Simulation summary

ordered In$_{0.8}$Al$_{0.2}$P$_{0.2}$As$_{0.8}$ [Imm2], uniaxial strain ∥ [100]: +1% by HSEsol → calculated energy gap 1.0 eV
Ba$_{2}$RuCuN [P4/mmm] by GGA-PBEsol → calculated energy gap 0.0 eV
Ca$_{3}$Al$_{2}$As$_{4}$ [C2/c], (010) plane strained biaxially by -1.2% by HSE → calculated energy gap 1.7 eV
TiRhAs [F-43m] by DD-PBE0 → calculated energy gap 1.2 eV
BaSrAu4O4 [I-4m2] by HSE → calculated energy gap 2.5 eV
Re$_{2}$MoS$_{4}$SeTe [Cm] by LDA (remark: doubtful: the gap is so narrow that the bands may be crossed or inverted) → calculated energy gap 0.0 eV
Sc$_{3}$In$_{2}$YN$_{6}$ [P$\bar{3}$m1] by HISS → calculated energy gap 2.3 eV
GaPTe$_{2}$Se$_{2}$ [P1] by HSE → calculated energy gap 1.4 eV
BiSeCl [Cmc2$_{1}$] by r²SCAN+D3(BJ)-ATM → calculated energy gap 1.6 eV
NaAgCdPbO$_{4}$ [I$\bar{4}$] by HSEsol (remark: doubtful) → calculated energy gap 0.9 eV
Ge$_{2}$Si$_{2}$C [R3m], (0001) plane strained biaxially by -1.2% by SCAN → calculated energy gap 0.0 eV
WZrS$_{2}$Se$_{2}$ [P3m1], (0001) plane strained biaxially by +0.8% by GFN1-xTB (tight binding) (remark: doubtful: it relaxed to a cell whose proportions differ from the given one's by over 8%) → calculated energy gap 0.0 eV
La$_{2}$Ni$_{2}$I [P$\bar{6}$m2] by HSE → calculated energy gap 0.0 eV
InSi5 [P4/mmm] by optB88-vdW → calculated energy gap 0.0 eV
Sr$_{2}$Au$_{2}$InAg [P1] by HSE → calculated energy gap 0.0 eV
MgZr$_{3}$N$_{4}$ [I4/mmm] by HSE → calculated energy gap 0.0 eV
MnFe$_{7}$ [Fm$\bar{3}$m] by r²SCAN → calculated energy gap 0.0 eV
SrCu$_{2}$Al [C2/m] by r²SCAN → calculated energy gap 0.0 eV
RbLiPtF$_{6}$ [P312] by HSE → calculated energy gap 5.1 eV
AlBP$_{2}$ [P3m1] by r²SCAN → calculated energy gap 0.8 eV
MgAg2Te2 [P-3m1] by r²SCANh → calculated energy gap 1.5 eV
ordered Zn$_{0.2}$Cd$_{0.8}$S$_{0.4}$Te$_{0.6}$ [R3m] by r²SCAN → calculated energy gap 0.5 eV
HfTa$_{5}$Sn$_{2}$ [P$\bar{4}$m2] by r²SCAN+D3(BJ)+SOC → calculated energy gap 0.0 eV
BaMg$_{2}$As$_{2}$ [I4/mmm] by HSE → calculated energy gap 1.1 eV